Calculated properties

With LDA, we obtain for MgPb₂S₂Se in P3m1 a computed bandgap energy of 0.4 eV.